DFT results

Cs3AmF7 (space group Cm) by r2SCAN → electron density-of-states effective mass 15 mₑ, effective conduction band density of states (300 K) 1.5e+21 cm⁻³, splitting between the lowest CB and the next like-spin CB 0.24 eV, energy of the opposite-spin conduction band minimum above the CBM 1.96 eV, hole DOS effective mass 18 mₑ, N_v at 300 K 1.9e+21 cm⁻³
In4Se3 (space group Pnnm) by r²SCAN+rVV10 → electron density-of-states effective mass 0.21 mₑ, effective conduction band density of states (300 K) 2.5e+18 cm⁻³, energy difference between the first and second conduction bands 0.14 eV, effective hole mass 0.26 mₑ, hole DOS effective mass 0.52 mₑ, N_v at 300 K 9.3e+18 cm⁻³
K6Mg2O5 (space group C2/m) by r2SCAN → electron density-of-states effective mass 0.45 mₑ, effective conduction band density of states (300 K) 7.6e+18 cm⁻³, energy difference between the first and second conduction bands 2.10 eV, effective hole mass 17 mₑ, hole DOS effective mass 15 mₑ, N_v at 300 K 1.5e+21 cm⁻³
RbHgBrCl2 (space group Cmcm) by r²SCAN+rVV10 → electron density-of-states effective mass 0.49 mₑ, effective conduction band density of states (300 K) 8.5e+18 cm⁻³, energy difference between the first and second conduction bands 1.49 eV, effective hole mass 1.3 mₑ, hole DOS effective mass 1.8 mₑ, N_v at 300 K 5.9e+19 cm⁻³
LiZnBO3 (space group P-1) by r2SCAN → electron density-of-states effective mass 0.50 mₑ, effective conduction band density of states (300 K) 8.9e+18 cm⁻³, energy difference between the first and second conduction bands 2.37 eV, effective hole mass 3.0 mₑ, hole DOS effective mass 8.6 mₑ, N_v at 300 K 6.4e+20 cm⁻³
BaLaAgSe2S (space group Cmcm) by r²SCAN+rVV10 → electron density-of-states effective mass 0.72 mₑ, effective conduction band density of states (300 K) 1.5e+19 cm⁻³, energy difference between the first and second conduction bands 0.36 eV, effective hole mass 1.0 mₑ, hole DOS effective mass 1.3 mₑ, N_v at 300 K 3.6e+19 cm⁻³
Ca3Fe2(SeO3)6 (space group R-3c) by r²SCAN+U → electron density-of-states effective mass 25 mₑ, effective conduction band density of states (300 K) 3.1e+21 cm⁻³, splitting between the lowest CB and the next like-spin CB 0.00 eV, energy of the opposite-spin conduction band minimum above the CBM 0.16 eV, effective hole mass 15 mₑ, hole DOS effective mass 14 mₑ
Pr2Fe2O3Se2 (space group I4/mmm) by r2SCAN → electron density-of-states effective mass 11 mₑ, effective conduction band density of states (300 K) 9.3e+20 cm⁻³, splitting between the lowest CB and the next like-spin CB 0.43 eV, effective hole mass 5.8 mₑ, hole DOS effective mass 6.8 mₑ, N_v at 300 K 4.4e+20 cm⁻³
CsNaTiBr6 (space group P312) by r²SCAN+rVV10 → electron density-of-states effective mass 13 mₑ, effective conduction band density of states (300 K) 1.2e+21 cm⁻³, energy difference between the first and second conduction bands 0.00 eV, effective hole mass 17 mₑ, hole DOS effective mass 18 mₑ, N_v at 300 K 2e+21 cm⁻³
BaEuI2Br2 (space group P2/c) by r²SCAN+rVV10 → electron density-of-states effective mass 0.53 mₑ, effective conduction band density of states (300 K) 9.6e+18 cm⁻³, splitting between the lowest CB and the next like-spin CB 0.02 eV, energy of the opposite-spin conduction band minimum above the CBM 0.10 eV, hole DOS effective mass 38 mₑ, N_v at 300 K 5.8e+21 cm⁻³
Ra2LuRuO6 (space group Fm-3m) by r2SCAN → electron density-of-states effective mass 1.2 mₑ, effective conduction band density of states (300 K) 3.3e+19 cm⁻³, splitting between the lowest CB and the next like-spin CB 0.49 eV, effective hole mass 3.8 mₑ, hole DOS effective mass 4.7 mₑ, N_v at 300 K 2.5e+20 cm⁻³
FrHBrCl (space group Pm) by r²SCAN+rVV10 → electron density-of-states effective mass 0.43 mₑ, effective conduction band density of states (300 K) 7.1e+18 cm⁻³, energy difference between the first and second conduction bands 0.87 eV, effective hole mass 2.7 mₑ, hole DOS effective mass 14 mₑ, N_v at 300 K 1.3e+21 cm⁻³
NiHfF6 (space group Fm-3m) by r²SCAN+U → electron density-of-states effective mass 44 mₑ, effective conduction band density of states (300 K) 7.3e+21 cm⁻³, splitting between the lowest CB and the next like-spin CB 0.00 eV, effective hole mass 15 mₑ, hole DOS effective mass 33 mₑ, N_v at 300 K 4.7e+21 cm⁻³
bixbyite Ce2O3 by r²SCAN+U → electron density-of-states effective mass 0.49 mₑ, effective conduction band density of states (300 K) 8.6e+18 cm⁻³, splitting between the lowest CB and the next like-spin CB 0.37 eV, energy of the opposite-spin conduction band minimum above the CBM 0.21 eV, hole DOS effective mass 28 mₑ, N_v at 300 K 3.7e+21 cm⁻³
Ti2FeNiBi2 (space group I-42d) by r2SCAN → electron density-of-states effective mass 2.1 mₑ, effective conduction band density of states (300 K) 7.5e+19 cm⁻³, splitting between the lowest CB and the next like-spin CB 0.00 eV, energy of the opposite-spin conduction band minimum above the CBM 0.02 eV, effective hole mass 1.5 mₑ, hole DOS effective mass 3.6 mₑ
RaH2Cl4 (space group Fddd) by r²SCAN+rVV10 → electron density-of-states effective mass 0.50 mₑ, effective conduction band density of states (300 K) 8.9e+18 cm⁻³, energy difference between the first and second conduction bands 0.48 eV, effective hole mass 4.4 mₑ, hole DOS effective mass 5.1 mₑ, N_v at 300 K 2.9e+20 cm⁻³
schaurteite (Ca3Ge(SO4)2(OH)6·3H2O) by r2SCAN → electron density-of-states effective mass 0.55 mₑ, effective conduction band density of states (300 K) 1e+19 cm⁻³, energy difference between the first and second conduction bands 1.04 eV, effective hole mass 4.5 mₑ, hole DOS effective mass 5.8 mₑ, N_v at 300 K 3.5e+20 cm⁻³
AuNpO2(TeO3)2 (space group C2/m) by r²SCAN+rVV10 → electron density-of-states effective mass 31 mₑ, effective conduction band density of states (300 K) 4.3e+21 cm⁻³, energy difference between the first and second conduction bands 0.27 eV, effective hole mass 6.4 mₑ, m_h* (∥ layers) 5.2 mₑ, hole DOS effective mass 12 mₑ
BaSn2Te3 (space group P-3m1) by r²SCAN+rVV10 → electron density-of-states effective mass 0.30 mₑ, effective conduction band density of states (300 K) 4.2e+18 cm⁻³, energy difference between the first and second conduction bands 0.26 eV, effective hole mass 0.26 mₑ, hole DOS effective mass 0.27 mₑ, N_v at 300 K 3.5e+18 cm⁻³
NaRa2ReO6 (space group Fm-3m) by r2SCAN → electron density-of-states effective mass 2.2 mₑ, effective conduction band density of states (300 K) 8.2e+19 cm⁻³, energy difference between the first and second conduction bands 0.75 eV, effective hole mass 3.4 mₑ, hole DOS effective mass 14 mₑ, N_v at 300 K 1.3e+21 cm⁻³
CsPuCl6 (space group C2/m) by r²SCAN+rVV10 → electron density-of-states effective mass 27 mₑ, effective conduction band density of states (300 K) 3.6e+21 cm⁻³, splitting between the lowest CB and the next like-spin CB 0.16 eV, effective hole mass 9.9 mₑ, hole DOS effective mass 11 mₑ, N_v at 300 K 8.6e+20 cm⁻³
Mn3TiO8 (space group R-3m) by r²SCAN+U+rVV10 → electron density-of-states effective mass 6.5 mₑ, effective conduction band density of states (300 K) 4.2e+20 cm⁻³, splitting between the lowest CB and the next like-spin CB 0.27 eV, effective hole mass 3.5 mₑ, hole DOS effective mass 11 mₑ, N_v at 300 K 9.3e+20 cm⁻³
CaAl4S7 (space group Pmn21) by r2SCAN → electron density-of-states effective mass 0.93 mₑ, effective conduction band density of states (300 K) 2.3e+19 cm⁻³, energy difference between the first and second conduction bands 0.22 eV, effective hole mass 3.2 mₑ, hole DOS effective mass 9.0 mₑ, N_v at 300 K 6.8e+20 cm⁻³
K2HgSnI4 (space group C2/m) by r²SCAN+rVV10 → electron density-of-states effective mass 1.7 mₑ, effective conduction band density of states (300 K) 5.6e+19 cm⁻³, energy difference between the first and second conduction bands 0.63 eV, effective hole mass 0.92 mₑ, hole DOS effective mass 1.6 mₑ, N_v at 300 K 4.9e+19 cm⁻³
Ra3CdGe2O8 (space group P-3m1) by r2SCAN → electron density-of-states effective mass 0.32 mₑ, effective conduction band density of states (300 K) 4.6e+18 cm⁻³, energy difference between the first and second conduction bands 2.45 eV, effective hole mass 4.0 mₑ, hole DOS effective mass 15 mₑ, N_v at 300 K 1.4e+21 cm⁻³
CsFeI4 (space group P21/c) by r²SCAN+U+rVV10 → electron density-of-states effective mass 7.1 mₑ, effective conduction band density of states (300 K) 4.8e+20 cm⁻³, splitting between the lowest CB and the next like-spin CB 0.00 eV, effective hole mass 2.5 mₑ, hole DOS effective mass 4.3 mₑ, N_v at 300 K 2.2e+20 cm⁻³
KFeP2S7 (space group C2) by r2SCAN → electron density-of-states effective mass 6.9 mₑ, effective conduction band density of states (300 K) 4.6e+20 cm⁻³, splitting between the lowest CB and the next like-spin CB 0.13 eV, effective hole mass 3.9 mₑ, hole DOS effective mass 3.7 mₑ, N_v at 300 K 1.8e+20 cm⁻³
C22H18Cl4O4 (space group C2/m) by r²SCAN+rVV10 → electron density-of-states effective mass 4.3 mₑ, effective conduction band density of states (300 K) 2.2e+20 cm⁻³, energy difference between the first and second conduction bands 2.62 eV, effective hole mass 1.0 mₑ, hole DOS effective mass 4.9 mₑ, N_v at 300 K 2.7e+20 cm⁻³
TiVO4 (space group P21/c) by r²SCAN+U → electron density-of-states effective mass 3.9 mₑ, effective conduction band density of states (300 K) 2e+20 cm⁻³, splitting between the lowest CB and the next like-spin CB 0.00 eV, energy of the opposite-spin conduction band minimum above the CBM 0.80 eV, effective hole mass 9.9 mₑ, hole DOS effective mass 8.4 mₑ
BaInAlF6 (space group P3m1) by r2SCAN → electron density-of-states effective mass 1.2 mₑ, effective conduction band density of states (300 K) 3.5e+19 cm⁻³, energy difference between the first and second conduction bands 0.99 eV, effective hole mass 2.3 mₑ, hole DOS effective mass 4.4 mₑ, N_v at 300 K 2.3e+20 cm⁻³
BaTc2F11 (space group I4/mcm) by r2SCAN → electron density-of-states effective mass 19 mₑ, effective conduction band density of states (300 K) 2.1e+21 cm⁻³, splitting between the lowest CB and the next like-spin CB 0.02 eV, hole DOS effective mass 17 mₑ, N_v at 300 K 1.8e+21 cm⁻³, energy separation to the next valence band of the same spin 0.00 eV
Y2GeWO8 (space group I-4) by r2SCAN → electron density-of-states effective mass 5.5 mₑ, effective conduction band density of states (300 K) 3.2e+20 cm⁻³, energy difference between the first and second conduction bands 0.79 eV, effective hole mass 5.2 mₑ, hole DOS effective mass 14 mₑ, N_v at 300 K 1.3e+21 cm⁻³